Within vdW-DF-cx, Zr$_2$SeTe$_3$ (Pm, No. 6) is found to have a D(E) averaged from about 0.4 eV below to about 0.4 eV above E$_F$ of 0.266 states/eV per atom. Within optB88-vdW, W$_3$Nb$_4$ (R-3m, No. 166) is found to have a D(E) averaged from about 0.4 eV below to about 0.4 eV above E$_F$ of 0.839 states/eV per atom. A $\mathrm{Mo_{Rh}}$[0] center (next to 2 Mo and 10 Rh) in Rh$_7$Mo (Fm-3m, No. 225) (calculated in a cell of 32 atoms) was studied in r2SCAN meta-GGA, where its D(E) averaged from about 0.4 eV below to about 0.4 eV above E$_F$ equals 1.046 states/eV per atom. Within GGA-PBEsol, Ga$_2$CoTaZr$_5$ (Ama2, No. 40) (two widely spaced dopants) is found to have a D(E) averaged from about 0.4 eV below to about 0.4 eV above E$_F$ of 0.996 states/eV per atom and a binding energy E$_b$ of the defect pair (negative for attraction) of 0.018 eV. A neutral O interstitial in ScZrRuGa (P4mm) (32-atom cell) was studied in optPBE-vdW, where its D(E) averaged from about 0.4 eV below to about 0.4 eV above E$_F$ equals 0.436 states/eV per atom. Pd substituting for Ag in Mg3La4Ag (P4/mmm) (1 in 4) was studied in GGA-PBEsol, where its D(E) averaged from about 0.4 eV below to about 0.4 eV above E$_F$ equals 0.989 states/eV per atom. Within GGA-PBEsol, a $\mathrm{Au_{Ru}}$ center (next to 3 Ir and 9 Ru) in IrRu$_3$ (P-6m2, No. 187) (1/27 substitution) is found to have a D(E) averaged from about 0.4 eV below to about 0.4 eV above E$_F$ of 0.857 states/eV per atom. Within HISS, a $\mathrm{Ge_{As}}$ center in PtLaAs (P6$_3$/mmc, No. 194) (1/12 substitution) is found to have a D(E) averaged from about 0.4 eV below to about 0.4 eV above E$_F$ of 0.144 states/eV per atom. paramontroseite VO$_2$ was studied in LDA+U, where its D(E) averaged from about 0.4 eV below to about 0.4 eV above E$_F$ equals 0.038 states/eV per atom, its DOS spin polarization near E$_F$ equals 99.99 % and its largest atomic spin magnetic moment equals 1.050 μB. Within TPSS, a $\mathrm{Pd_{Ag}}$ center in AgSrBa$_3$ (Pm-3m, No. 221) (25% Pd substitution) is found to have a D(E) averaged from about 0.4 eV below to about 0.4 eV above E$_F$ of 1.141 states/eV per atom. AuSrF$_4$ (I4/mcm, No. 140) was studied in r2SCAN meta-GGA, where its D(E) averaged from about 0.4 eV below to about 0.4 eV above E$_F$ equals 0.446 states/eV per atom. Within r2SCAN meta-GGA, Li substituting for Ag in Ca3Ag2Zn (C2/m) (1 in 8) is found to have a D(E) averaged from about 0.4 eV below to about 0.4 eV above E$_F$ of 0.691 states/eV per atom. Within HSEsol, Sc2CoSi2 (P4/mbm) is found to have a D(E) averaged from about 0.4 eV below to about 0.4 eV above E$_F$ of 0.458 states/eV per atom. Within GGA-PBEsol, Ge$_4$Sn$_5$SiC$_6$ (Cm, No. 8) is found to have a D(E) averaged from about 0.4 eV below to about 0.4 eV above E$_F$ of 0.121 states/eV per atom and a ΔE$_{mix}$ vs. Pm Ge$_2$Si$_3$C$_3$ and Pm Ge$_2$Sn$_3$C$_3$ of 12.71 meV per atom. Within r2SCAN meta-GGA, Al$_3$RhIr$_2$Zr$_3$ (P31m, No. 157) is found to have a D(E) averaged from about 0.4 eV below to about 0.4 eV above E$_F$ of 0.536 states/eV per atom. Hf4Zr8Ag3Au (I4/mmm) was studied in SCAN+rVV10, where its D(E) averaged from about 0.4 eV below to about 0.4 eV above E$_F$ equals 0.828 states/eV per atom.